compound & space group & case & method & remark & result \\
\hline
trigonal Zr₃Rh₂PdAl₃ & P31m & Mn(Rh), site fraction 1/6 & PBEsol+DMFT & - & largest lasting magnetic moment of any d shell in the paramagnetic regime 0.510 Bohr magnetons; largest instantaneous d-shell magnetic moment 2.071 Bohr magnetons \\
trigonal Mn₂AlO₆ & P-31m & (10-10) slab, 12.2 Å thick film & PBEsol+DMFT & - & largest lasting magnetic moment of any d shell in the paramagnetic regime 2.846 Bohr magnetons; largest instantaneous d-shell magnetic moment 3.076 Bohr magnetons \\
rhombohedral Mn₃Fe₃Ni & R3m & - & PBEsol+DMFT & - & largest lasting magnetic moment of any d shell in the paramagnetic regime 1.772 Bohr magnetons; largest instantaneous d-shell magnetic moment 2.589 Bohr magnetons \\
tetragonal Ba₂CrO₃F & P4/nmm & neutral V(Ba) (next to 5 F and 4 O), 28-atom supercell & PBEsol+DMFT & - & largest lasting magnetic moment of any d shell in the paramagnetic regime 2.908 Bohr magnetons; largest instantaneous d-shell magnetic moment 3.059 Bohr magnetons \\
orthorhombic Cr₃Fe₂Ir₄ & Immm & - & PBEsol+DMFT & not the ground state & largest lasting magnetic moment of any d shell in the paramagnetic regime 1.775 Bohr magnetons; largest instantaneous d-shell magnetic moment 2.390 Bohr magnetons; mass enhancement m*/m 2.803 \\
PdNi2S4 & I41/amd & neutral Ni-on-Pd antisite, 28-atom cell & PBEsol+DMFT & - & largest lasting magnetic moment of any d shell in the paramagnetic regime 0.132 Bohr magnetons; largest instantaneous d-shell magnetic moment 1.124 Bohr magnetons \\
tetragonal Fe₂Ir₃Zn & P4/mmm & - & PBEsol+DMFT & - & largest lasting magnetic moment of any d shell in the paramagnetic regime 1.247 Bohr magnetons; largest instantaneous d-shell magnetic moment 2.143 Bohr magnetons; mass enhancement m*/m 2.149 \\
inverse Heusler Fe₂CoGe & - & - & PBEsol+DMFT & - & largest lasting magnetic moment of any d shell in the paramagnetic regime 2.462 Bohr magnetons; largest instantaneous d-shell magnetic moment 2.686 Bohr magnetons \\